DFT (PBEsol) run on monoclinic AlGa5Sb6 (P2, monoclinic) finished: theoretical largest Eg near the Fermi energy = 0.212 eV, theoretical occupied-unoccupied gap = 0.212 eV
SevenNet-l3i5 (machine-learned potential) run on monoclinic GeHfO8SnZr (Pm, monoclinic) finished: heat of formation = -2.49 eV atom⁻¹
rev-vdW-DF2 run on orthorhombic Ge2SSe (Pmc2_1, orthorhombic), two-dimensional (2D) nanosheet, N = 3 layers (remark: doubtful) finished: electron affinity = 3.98 eV
DFT (r2SCAN) run on tetragonal NbO4Ti (I-4m2, tetragonal), (100) slab, slab thickness = 5.9 Å finished: WF = 3.45 eV
DFT (LDA) run on WMo2 (Fmmm), (001) surface, 6.7 Å film finished: WF = 4.63 eV
PBE0@PBE run on FISr, two-dimensional (2D) nanosheet finished: theoretical band gap Eg = 6.46 eV
DFT (PBEsol) run on CZr, slab cut parallel to the (110) plane, about 8 Å thick, with hafnium in place of the outermost zirconium finished: density of states within about 0.2 eV of the Fermi energy = 0.491 states/eV per atom
DFT (LDA) run on rock-salt HfN (Fm-3m), (001) surface, 13.5 Å film (remark: doubtful: it includes the strain energy of another functional's geometry) finished: specific surface energy = 1.85 J/m^2
DFT (PBEsol) run on orthorhombic GeNi2Si (Pmc2_1, orthorhombic), (010) slab, slab thickness = 5.7 Å (remark: doubtful: it includes the strain energy of another functional's geometry) finished: specific surface energy = 2.14 J/m^2
DFT (PBE) run on TaSi (Fm-3m) finished: density of states within about 0.4 eV of the Fermi energy = 0.609 states/eV per atom
DFT (PBEsol) run on monoclinic Pb4Se5Sn (C2/m, monoclinic), neutral Se vacancy (V_Se) (site 1 of 3), 30-site supercell finished: theoretical occupied-unoccupied gap = 0.023 eV, theoretical largest Eg near the Fermi energy = 0.624 eV
DFT (PBEsol) run on Ni, (001) slab, slab thickness = 5.3 Å finished: WF = 4.99 eV; vs expt.: work function 5.22 eV ((001) face)
r2SCAN+D3(BJ) run on InGa3Se4 (P3m1) finished: lattice constant a = 3.817 angstrom, unit cell dimension c = 16.29 angstrom
DFT (PBEsol) run on monoclinic Ag3Cl5Na2 (C2/m, monoclinic), (010) slab, slab thickness = 7.9 Å finished: electron affinity = 3.36 eV
DFT (PBE) run on WMo2CrN4 (P-3m1), neutral Mo-on-Cr antisite, 32-atom cell finished: average outward movement of the atoms coordinating the defect site = 0.050 angstrom, largest displacement of a host atom = 0.054 angstrom
DFT (r2SCAN) run on Cd (I4/mmm), (100) surface, 13.4 Å film finished: specific surface energy = 0.54 J/m^2; vs expt.: Cd (phase not stated): mean surface energy 0.675 J/m² (563 to 573 K)